4H-SiC, N at an interstitial site complexed with N at an interstitial site, 4H polytype, charge -1, spin 1/2, about C1 symmetry, nucleus: C with 4 Si at 1.83 to 1.96 Å, 2.3 Å from the atom with the most spin by HSE06 (remark: this charge is never the stable one) → ¹³C hyperfine A-tensor eigenvalue closest to zero 65.7 MHz, ¹³C hyperfine tensor eigenvalue with the second-largest absolute value 66.7 MHz, principal ¹³C hyperfine coupling constant of largest magnitude 101 MHz, core contribution to A_iso(¹³C) -11.7 MHz